First-principles data

Ni3Nb on amorphous HfSiO4 by r2SCAN (remark: a learned potential made the glass; this method failed a lab check: effective work function on HfO₂) → WF_eff 4.415 eV
VH2 on 4H-SiC(000-1) by r2SCAN with HSE06 band edges (remark: this method failed its lab check) → ΦBn 0.99 eV, ΦBp 2.15 eV
monolayer PdSe2 on NiSi2(110) by r2SCAN+rVV10 with HSE06 band edges (remark: this method failed a lab check: a barrier's change between two contacts, against spectra) → ΦBn 0.923 eV, ΦBp 1.322 eV
S_(Ge,Si) at the Ti5Si3(0001)/Si0.5Ge0.5(111) interface, 2D concentration of 1.88×10¹⁴ atoms per cm² by HSE06 (remark: another sort of site lies lower; the contact is strongly strained; a lone dopant may differ; an idealized interface; the same calculation in r2SCAN failed its lab check) → dopant energy at the interface relative to that in bulk Si0.5Ge0.5 -3.45 eV, dopant energy at the interface relative to that in bulk Ti5Si3 -1.58 eV, impurity transfer energy from bulk Si0.5Ge0.5 to bulk Ti5Si3 -1.87 eV